Relaxed structures from a DFT study of interstitial O at the threading edge (a-type) dislocation in GaN (P63mc)

They can include metastable forms and reference structures, such as a clean host or a free molecule. Learned potentials proposed many of the starting structures, and made any amorphous part.

The defect in the perfect supercell (Ga336N336O, charge +1, net moment 1 μB), relaxed in r2SCAN:
673
Lattice="17.5099 -19.2996 0 20.6935 19.2996 0 0 0 10.3674" pbc="T T T"
Ga 19.102 -14.661 0.013
Ga 15.87 -14.624 0.007
Ga 22.333 -14.623 0.007
Ga 14.307 -11.915 0.001
Ga 17.506 -11.917 0.005
Ga 20.698 -11.917 0.005
Ga 23.897 -11.914 0.001
Ga 19.102 -9.171 -0.001
Ga 1.592 -1.206 0.023
Ga 6.406 1.845 0
Ga 34.981 1.843 0
Ga 7.975 4.607 0.002
Ga 33.413 4.605 0.001
Ga 17.26 -17.249 0.138
Ga 3.434 2.051 0.138
N 11.14 -11.944 1.949
N 9.549 -9.189 1.946
N 12.73 -9.182 1.949
N 25.474 -9.182 1.949
N 7.958 -6.434 1.944
N 11.14 -6.429 1.946
N 14.324 -6.427 1.948
N 17.509 -6.427 1.949
N 20.694 -6.427 1.949
N 23.88 -6.427 1.948
N 27.064 -6.429 1.947
N 30.246 -6.432 1.945
N 6.366 -3.678 1.943
N 9.549 -3.674 1.946
N 12.732 -3.673 1.947
N 15.917 -3.672 1.947
N 19.101 -3.672 1.947
N 22.286 -3.673 1.946
N 25.471 -3.673 1.946
N 28.655 -3.674 1.946
N 31.838 -3.676 1.945
N 1.592 -0.923 1.926
N 4.777 -0.914 1.944
N 7.958 -0.916 1.95
N 11.141 -0.917 1.947
N 14.325 -0.917 1.946
N 17.509 -0.918 1.946
N 20.694 -0.918 1.945
N 23.878 -0.918 1.945
N 27.063 -0.918 1.946
N 30.246 -0.918 1.947
N 33.429 -0.918 1.949
N 36.609 -0.915 1.944
N 9.553 1.842 1.95
N 12.734 1.839 1.947
N 15.917 1.838 1.945
N 19.101 1.837 1.945
N 22.286 1.836 1.944
N 25.47 1.837 1.945
N 28.653 1.838 1.946
N 31.834 1.84 1.949
N 11.144 4.598 1.949
N 14.326 4.594 1.946
N 17.509 4.592 1.944
N 20.693 4.591 1.944
N 23.877 4.591 1.944
N 27.061 4.592 1.945
N 30.244 4.595 1.948
N 15.917 7.348 1.944
N 19.101 7.345 1.943
N 22.285 7.345 1.943
N 25.469 7.346 1.944
N 28.652 7.349 1.946
N 9.554 7.357 1.949
N 12.735 7.353 1.946
N 11.145 10.112 1.947
N 14.327 10.108 1.944
N 17.509 10.101 1.943
N 20.693 10.098 1.941
N 23.878 10.099 1.942
N 27.061 10.102 1.944
N 15.918 12.863 1.943
N 19.1 12.854 1.941
N 22.285 12.852 1.939
N 25.47 12.855 1.942
N 17.511 15.62 1.942
N 20.692 15.607 1.935
N 23.879 15.607 1.935
N 17.463 -17.423 2.024
N 15.907 -14.681 1.96
N 19.102 -14.691 1.965
N 22.297 -14.681 1.961
N 14.318 -11.933 1.954
N 17.507 -11.935 1.958
N 20.697 -11.935 1.958
N 23.885 -11.933 1.954
N 15.915 -9.181 1.951
N 19.102 -9.181 1.952
N 22.288 -9.181 1.951
N 6.375 1.844 1.953
N 35.012 1.843 1.952
N 3.23 1.877 2.024
N 7.963 4.602 1.954
N 33.424 4.601 1.954
Ga 1.592 0.938 2.544
Ga 14.317 -15.614 2.597
Ga 17.499 -15.567 2.633
Ga 20.704 -15.566 2.634
Ga 12.728 -12.858 2.591
Ga 15.908 -12.839 2.6
Ga 19.102 -12.839 2.599
Ga 22.296 -12.838 2.601
Ga 11.14 -10.105 2.587
Ga 14.321 -10.093 2.591
Ga 17.508 -10.091 2.593
Ga 20.696 -10.091 2.593
Ga 23.883 -10.092 2.591
Ga 27.064 -10.103 2.587
Ga 9.551 -7.352 2.584
Ga 12.732 -7.344 2.587
Ga 15.917 -7.341 2.588
Ga 19.102 -7.34 2.589
Ga 22.287 -7.341 2.588
Ga 25.472 -7.343 2.587
Ga 28.654 -7.35 2.585
Ga 4.783 -4.612 2.582
Ga 7.962 -4.599 2.583
Ga 11.143 -4.592 2.585
Ga 14.326 -4.589 2.586
Ga 17.51 -4.588 2.586
Ga 20.694 -4.587 2.586
Ga 23.878 -4.589 2.586
Ga 27.062 -4.591 2.585
Ga 30.243 -4.596 2.584
Ga 3.203 -1.858 2.573
Ga 6.374 -1.845 2.585
Ga 9.554 -1.838 2.587
Ga 12.736 -1.836 2.586
Ga 15.918 -1.834 2.585
Ga 19.102 -1.834 2.585
Ga 22.286 -1.835 2.585
Ga 25.469 -1.836 2.585
Ga 28.652 -1.838 2.585
Ga 31.832 -1.841 2.586
Ga 35.012 -1.847 2.585
Ga 4.812 0.909 2.621
Ga 7.972 0.92 2.593
Ga 11.148 0.92 2.587
Ga 14.328 0.92 2.585
Ga 17.51 0.92 2.584
Ga 20.693 0.919 2.584
Ga 23.877 0.919 2.584
Ga 27.059 0.918 2.585
Ga 30.24 0.918 2.587
Ga 33.416 0.918 2.592
Ga 36.575 0.908 2.621
Ga 6.377 3.687 2.597
Ga 9.557 3.681 2.59
Ga 12.737 3.677 2.586
Ga 15.918 3.675 2.584
Ga 19.101 3.673 2.583
Ga 22.285 3.673 2.583
Ga 25.468 3.673 2.584
Ga 28.65 3.675 2.586
Ga 31.831 3.678 2.59
Ga 7.966 6.443 2.592
Ga 11.146 6.436 2.587
Ga 14.326 6.431 2.584
Ga 17.509 6.428 2.583
Ga 20.693 6.427 2.582
Ga 23.877 6.427 2.582
Ga 27.06 6.429 2.584
Ga 30.242 6.433 2.587
Ga 12.735 9.191 2.585
Ga 15.916 9.184 2.583
Ga 19.1 9.181 2.581
Ga 22.285 9.18 2.581
Ga 25.47 9.181 2.582
Ga 28.653 9.186 2.584
Ga 14.325 11.944 2.583
Ga 17.505 11.936 2.582
Ga 20.691 11.932 2.579
Ga 23.879 11.933 2.58
Ga 27.065 11.937 2.583
Ga 15.915 14.698 2.582
Ga 19.093 14.687 2.581
Ga 22.285 14.684 2.576
Ga 20.674 17.441 2.573
N 14.327 -15.622 4.55
N 12.734 -12.863 4.544
N 11.143 -10.107 4.54
N 14.325 -10.1 4.543
N 17.509 -10.099 4.545
N 20.694 -10.098 4.545
N 23.879 -10.099 4.543
N 27.061 -10.106 4.54
N 9.552 -7.352 4.537
N 28.653 -7.35 4.538
N 12.733 -7.347 4.54
N 15.917 -7.345 4.541
N 19.102 -7.344 4.542
N 22.286 -7.344 4.541
N 25.471 -7.346 4.54
N 4.782 -4.608 4.532
N 7.96 -4.597 4.536
N 11.142 -4.592 4.538
N 14.325 -4.59 4.539
N 17.509 -4.589 4.539
N 20.694 -4.589 4.539
N 23.878 -4.59 4.539
N 27.062 -4.592 4.538
N 30.245 -4.595 4.537
N 3.201 -1.859 4.513
N 6.368 -1.841 4.539
N 9.549 -1.837 4.539
N 12.733 -1.835 4.539
N 15.917 -1.835 4.538
N 19.101 -1.835 4.538
N 22.286 -1.835 4.537
N 25.47 -1.836 4.537
N 28.654 -1.837 4.538
N 31.837 -1.839 4.539
N 35.019 -1.842 4.538
N 1.592 0.914 4.52
N 7.959 0.921 4.545
N 11.142 0.92 4.54
N 14.325 0.92 4.538
N 17.509 0.92 4.537
N 20.693 0.919 4.537
N 23.878 0.919 4.537
N 27.062 0.919 4.537
N 30.245 0.919 4.54
N 33.428 0.919 4.545
N 9.55 3.678 4.543
N 12.733 3.676 4.539
N 15.916 3.675 4.537
N 19.101 3.674 4.536
N 22.285 3.674 4.536
N 25.47 3.674 4.537
N 28.654 3.675 4.538
N 31.837 3.677 4.543
N 7.96 6.438 4.544
N 11.142 6.435 4.54
N 14.324 6.431 4.537
N 17.508 6.429 4.535
N 20.693 6.429 4.535
N 23.878 6.429 4.535
N 27.062 6.43 4.537
N 30.246 6.432 4.54
N 12.734 9.19 4.538
N 15.915 9.185 4.535
N 19.1 9.183 4.534
N 22.285 9.183 4.534
N 25.471 9.184 4.535
N 28.655 9.187 4.537
N 14.325 11.945 4.536
N 17.506 11.939 4.534
N 20.692 11.937 4.532
N 23.879 11.937 4.532
N 27.065 11.94 4.535
N 15.917 14.701 4.535
N 19.095 14.691 4.532
N 22.285 14.691 4.527
N 20.676 17.44 4.512
N 17.509 -15.599 4.569
N 20.695 -15.598 4.569
N 15.916 -12.854 4.551
N 19.102 -12.854 4.553
N 22.288 -12.853 4.552
N 4.788 0.913 4.559
N 36.599 0.913 4.559
N 6.367 3.679 4.55
Ga 17.495 -17.449 5.145
Ga 1.592 -0.967 5.099
Ga 3.198 1.852 5.145
Ga 15.904 -14.685 5.196
Ga 19.102 -14.68 5.207
Ga 22.3 -14.684 5.196
Ga 11.139 -11.944 5.18
Ga 14.318 -11.933 5.184
Ga 17.507 -11.93 5.188
Ga 20.696 -11.93 5.188
Ga 23.886 -11.932 5.184
Ga 9.55 -9.19 5.177
Ga 12.73 -9.182 5.179
Ga 15.915 -9.178 5.182
Ga 19.102 -9.177 5.183
Ga 22.288 -9.178 5.182
Ga 25.474 -9.181 5.18
Ga 7.96 -6.437 5.175
Ga 11.141 -6.43 5.177
Ga 14.325 -6.426 5.179
Ga 17.509 -6.424 5.179
Ga 20.695 -6.424 5.179
Ga 23.879 -6.426 5.179
Ga 27.063 -6.428 5.177
Ga 30.245 -6.434 5.176
Ga 6.37 -3.684 5.174
Ga 9.552 -3.676 5.176
Ga 12.734 -3.673 5.177
Ga 15.918 -3.671 5.178
Ga 19.102 -3.671 5.178
Ga 22.286 -3.671 5.177
Ga 25.47 -3.673 5.177
Ga 28.653 -3.675 5.176
Ga 31.835 -3.679 5.176
Ga 4.78 -0.93 5.181
Ga 7.962 -0.92 5.179
Ga 11.144 -0.918 5.178
Ga 14.326 -0.917 5.177
Ga 17.51 -0.917 5.176
Ga 20.694 -0.917 5.176
Ga 23.878 -0.918 5.176
Ga 27.061 -0.918 5.176
Ga 30.243 -0.92 5.177
Ga 33.424 -0.922 5.178
Ga 36.606 -0.931 5.181
Ga 6.38 1.844 5.194
Ga 9.557 1.841 5.181
Ga 12.737 1.839 5.178
Ga 15.918 1.838 5.176
Ga 19.102 1.837 5.175
Ga 22.285 1.837 5.175
Ga 25.468 1.837 5.176
Ga 28.65 1.837 5.177
Ga 31.83 1.839 5.18
Ga 35.007 1.843 5.193
Ga 7.966 4.603 5.184
Ga 11.146 4.598 5.179
Ga 14.327 4.594 5.176
Ga 17.51 4.592 5.175
Ga 20.693 4.591 5.174
Ga 23.877 4.591 5.175
Ga 27.06 4.592 5.176
Ga 30.241 4.596 5.179
Ga 33.422 4.601 5.183
Ga 15.917 7.348 5.175
Ga 19.101 7.345 5.174
Ga 22.285 7.344 5.173
Ga 25.469 7.345 5.174
Ga 28.652 7.349 5.176
Ga 9.555 7.358 5.18
Ga 12.736 7.353 5.177
Ga 11.145 10.112 5.177
Ga 14.326 10.107 5.175
Ga 17.507 10.099 5.173
Ga 20.692 10.096 5.172
Ga 23.877 10.097 5.172
Ga 27.062 10.101 5.174
Ga 19.098 12.849 5.17
Ga 22.285 12.848 5.169
Ga 25.472 12.85 5.171
Ga 15.916 12.86 5.174
Ga 17.506 15.614 5.174
Ga 20.689 15.597 5.163
Ga 23.881 15.598 5.164
N 1.592 -1.01 7.033
N 17.507 -17.45 7.113
N 15.914 -14.694 7.146
N 22.289 -14.694 7.147
N 11.141 -11.945 7.133
N 14.321 -11.938 7.136
N 17.509 -11.937 7.141
N 20.694 -11.937 7.141
N 23.882 -11.937 7.136
N 9.55 -9.19 7.13
N 12.731 -9.184 7.132
N 15.916 -9.182 7.135
N 19.102 -9.181 7.136
N 22.288 -9.182 7.135
N 25.473 -9.183 7.132
N 7.958 -6.435 7.128
N 11.14 -6.43 7.13
N 14.324 -6.428 7.132
N 17.509 -6.427 7.132
N 20.694 -6.427 7.132
N 23.879 -6.428 7.131
N 27.064 -6.429 7.13
N 30.246 -6.433 7.129
N 6.366 -3.678 7.128
N 9.549 -3.674 7.129
N 12.732 -3.673 7.13
N 15.917 -3.672 7.13
N 19.101 -3.673 7.13
N 22.286 -3.673 7.13
N 25.471 -3.673 7.13
N 28.655 -3.674 7.129
N 31.838 -3.676 7.129
N 4.768 -0.921 7.138
N 7.955 -0.918 7.132
N 11.14 -0.917 7.131
N 14.324 -0.917 7.13
N 17.509 -0.918 7.129
N 20.694 -0.918 7.129
N 23.879 -0.918 7.129
N 27.063 -0.919 7.129
N 30.248 -0.919 7.13
N 33.432 -0.92 7.132
N 36.618 -0.921 7.137
N 3.187 1.85 7.114
N 6.362 1.842 7.148
N 9.549 1.841 7.134
N 12.733 1.839 7.131
N 15.917 1.837 7.129
N 19.101 1.836 7.128
N 22.286 1.836 7.128
N 25.47 1.836 7.129
N 28.654 1.837 7.13
N 31.838 1.839 7.133
N 35.025 1.84 7.147
N 7.96 4.6 7.138
N 11.142 4.597 7.132
N 14.325 4.594 7.129
N 17.509 4.591 7.128
N 20.693 4.59 7.127
N 23.878 4.59 7.128
N 27.062 4.592 7.129
N 30.245 4.594 7.132
N 33.427 4.599 7.137
N 15.917 7.347 7.128
N 19.101 7.344 7.126
N 22.285 7.344 7.126
N 25.47 7.345 7.127
N 28.653 7.348 7.129
N 9.553 7.356 7.133
N 12.735 7.352 7.13
N 11.145 10.112 7.13
N 14.326 10.108 7.128
N 17.508 10.099 7.126
N 20.692 10.096 7.125
N 23.878 10.097 7.125
N 27.062 10.1 7.127
N 19.098 12.848 7.122
N 22.285 12.846 7.121
N 25.472 12.849 7.123
N 15.918 12.863 7.127
N 17.51 15.62 7.127
N 20.688 15.591 7.115
N 23.882 15.591 7.115
N 19.102 -14.694 7.16
Ga 1.592 0.853 7.493
Ga 3.19 -1.879 7.741
Ga 20.687 17.421 7.741
Ga 14.32 -15.615 7.779
Ga 17.506 -15.608 7.776
Ga 20.698 -15.607 7.776
Ga 12.73 -12.859 7.774
Ga 15.912 -12.845 7.774
Ga 19.102 -12.843 7.785
Ga 22.292 -12.844 7.775
Ga 11.141 -10.106 7.77
Ga 14.322 -10.096 7.772
Ga 17.509 -10.093 7.775
Ga 20.695 -10.092 7.776
Ga 23.882 -10.095 7.773
Ga 27.064 -10.103 7.771
Ga 9.552 -7.353 7.768
Ga 12.733 -7.345 7.77
Ga 15.917 -7.342 7.772
Ga 19.102 -7.34 7.772
Ga 22.287 -7.341 7.772
Ga 25.472 -7.344 7.77
Ga 28.653 -7.35 7.769
Ga 4.786 -4.619 7.758
Ga 7.962 -4.599 7.767
Ga 11.143 -4.593 7.769
Ga 14.326 -4.589 7.769
Ga 17.51 -4.588 7.77
Ga 20.694 -4.588 7.77
Ga 23.878 -4.589 7.769
Ga 27.062 -4.591 7.769
Ga 30.243 -4.596 7.768
Ga 6.37 -1.844 7.77
Ga 9.552 -1.839 7.769
Ga 12.735 -1.836 7.769
Ga 15.918 -1.834 7.769
Ga 19.102 -1.834 7.769
Ga 22.286 -1.835 7.768
Ga 25.47 -1.836 7.768
Ga 28.652 -1.838 7.768
Ga 31.834 -1.841 7.769
Ga 35.016 -1.846 7.769
Ga 4.77 0.92 7.766
Ga 7.964 0.918 7.77
Ga 11.145 0.92 7.77
Ga 14.327 0.92 7.769
Ga 17.51 0.92 7.768
Ga 20.693 0.919 7.767
Ga 23.877 0.919 7.767
Ga 27.06 0.918 7.768
Ga 30.242 0.918 7.769
Ga 33.423 0.916 7.769
Ga 36.617 0.919 7.765
Ga 6.374 3.686 7.78
Ga 9.555 3.68 7.772
Ga 12.736 3.677 7.769
Ga 15.918 3.675 7.768
Ga 19.101 3.673 7.767
Ga 22.285 3.673 7.766
Ga 25.469 3.673 7.767
Ga 28.651 3.674 7.769
Ga 31.833 3.677 7.772
Ga 7.964 6.442 7.774
Ga 11.145 6.436 7.77
Ga 14.326 6.431 7.768
Ga 17.509 6.428 7.766
Ga 20.693 6.426 7.766
Ga 23.877 6.426 7.766
Ga 27.061 6.428 7.767
Ga 30.243 6.433 7.77
Ga 12.735 9.19 7.768
Ga 15.915 9.183 7.766
Ga 19.099 9.179 7.764
Ga 22.285 9.178 7.764
Ga 25.471 9.18 7.765
Ga 28.654 9.185 7.767
Ga 14.324 11.944 7.767
Ga 17.503 11.933 7.764
Ga 20.69 11.929 7.762
Ga 23.88 11.93 7.762
Ga 27.066 11.934 7.764
Ga 15.914 14.698 7.766
Ga 19.091 14.679 7.758
Ga 22.285 14.677 7.755
N 1.593 0.421 9.37
N 14.322 -15.615 9.736
N 17.47 -15.53 9.735
N 20.734 -15.53 9.735
N 12.732 -12.86 9.728
N 15.904 -12.817 9.727
N 19.102 -12.838 9.737
N 22.3 -12.816 9.727
N 11.142 -10.106 9.723
N 14.32 -10.088 9.725
N 17.509 -10.09 9.728
N 20.694 -10.09 9.729
N 23.884 -10.087 9.725
N 27.062 -10.104 9.724
N 9.552 -7.352 9.721
N 12.732 -7.343 9.723
N 15.917 -7.341 9.724
N 19.102 -7.34 9.725
N 22.287 -7.341 9.724
N 25.472 -7.342 9.723
N 28.653 -7.35 9.722
N 4.8 -4.632 9.711
N 7.962 -4.596 9.72
N 11.142 -4.591 9.722
N 14.325 -4.589 9.722
N 17.509 -4.588 9.723
N 20.694 -4.588 9.723
N 23.878 -4.589 9.722
N 27.063 -4.59 9.721
N 30.244 -4.595 9.721
N 3.226 -1.926 9.703
N 6.364 -1.835 9.723
N 9.549 -1.837 9.723
N 12.733 -1.835 9.722
N 15.917 -1.834 9.722
N 19.101 -1.834 9.721
N 22.286 -1.835 9.721
N 25.47 -1.835 9.721
N 28.654 -1.837 9.721
N 31.837 -1.839 9.722
N 35.023 -1.837 9.723
N 4.762 0.929 9.733
N 7.966 0.917 9.724
N 11.143 0.92 9.723
N 14.325 0.92 9.722
N 17.509 0.92 9.721
N 20.693 0.92 9.72
N 23.878 0.919 9.72
N 27.062 0.919 9.721
N 30.244 0.918 9.722
N 33.422 0.915 9.723
N 36.625 0.928 9.732
N 6.372 3.686 9.736
N 9.553 3.678 9.726
N 12.734 3.676 9.723
N 15.917 3.675 9.721
N 19.101 3.674 9.72
N 22.285 3.673 9.719
N 25.47 3.674 9.72
N 28.653 3.674 9.722
N 31.835 3.676 9.725
N 7.962 6.441 9.728
N 11.143 6.435 9.723
N 14.324 6.43 9.721
N 17.508 6.428 9.719
N 20.693 6.427 9.718
N 23.878 6.428 9.719
N 27.063 6.429 9.72
N 30.245 6.431 9.723
N 12.734 9.19 9.721
N 15.913 9.183 9.719
N 19.098 9.181 9.717
N 22.285 9.18 9.717
N 25.472 9.181 9.718
N 28.657 9.184 9.72
N 14.324 11.945 9.72
N 17.499 11.931 9.716
N 20.689 11.93 9.715
N 23.882 11.93 9.716
N 27.071 11.932 9.717
N 15.915 14.701 9.719
N 19.077 14.666 9.711
N 22.285 14.674 9.711
N 20.652 17.373 9.703
O 19.102 -17.774 10.152
Ga 11.136 -11.942 10.363
Ga 9.549 -9.19 10.36
Ga 12.727 -9.176 10.363
Ga 15.914 -9.173 10.365
Ga 22.29 -9.173 10.365
Ga 25.478 -9.175 10.364
Ga 7.961 -6.438 10.358
Ga 11.141 -6.428 10.361
Ga 14.324 -6.424 10.362
Ga 17.509 -6.422 10.363
Ga 20.695 -6.422 10.363
Ga 23.88 -6.424 10.362
Ga 27.064 -6.426 10.361
Ga 30.244 -6.433 10.359
Ga 6.372 -3.684 10.357
Ga 9.553 -3.676 10.36
Ga 12.734 -3.672 10.361
Ga 15.918 -3.67 10.361
Ga 19.102 -3.67 10.361
Ga 22.286 -3.67 10.361
Ga 25.47 -3.672 10.36
Ga 28.653 -3.674 10.36
Ga 31.833 -3.679 10.36
Ga 4.772 -0.932 10.363
Ga 7.963 -0.923 10.364
Ga 11.144 -0.918 10.362
Ga 14.327 -0.917 10.361
Ga 17.51 -0.916 10.36
Ga 20.694 -0.917 10.36
Ga 23.878 -0.918 10.36
Ga 27.061 -0.918 10.36
Ga 30.243 -0.92 10.361
Ga 33.423 -0.925 10.364
Ga 36.615 -0.933 10.363
Ga 9.562 1.842 10.365
Ga 12.738 1.839 10.361
Ga 15.919 1.838 10.36
Ga 19.102 1.837 10.359
Ga 22.285 1.836 10.359
Ga 25.468 1.836 10.359
Ga 28.649 1.837 10.361
Ga 31.825 1.839 10.364
Ga 11.149 4.599 10.363
Ga 14.327 4.594 10.36
Ga 17.51 4.591 10.359
Ga 20.693 4.59 10.358
Ga 23.877 4.59 10.358
Ga 27.059 4.592 10.36
Ga 30.239 4.595 10.363
Ga 15.917 7.346 10.359
Ga 19.1 7.343 10.357
Ga 22.285 7.342 10.357
Ga 25.469 7.343 10.358
Ga 28.652 7.348 10.36
Ga 9.559 7.36 10.364
Ga 12.737 7.353 10.361
Ga 11.146 10.113 10.361
Ga 14.326 10.106 10.359
Ga 17.505 10.094 10.357
Ga 20.691 10.091 10.356
Ga 23.878 10.092 10.356
Ga 27.064 10.096 10.358
Ga 19.089 12.833 10.356
Ga 22.285 12.833 10.353
Ga 25.48 12.834 10.356
Ga 15.915 12.86 10.357
Ga 20.666 15.542 10.352
Ga 23.904 15.542 10.352
Ga 17.504 15.614 10.356
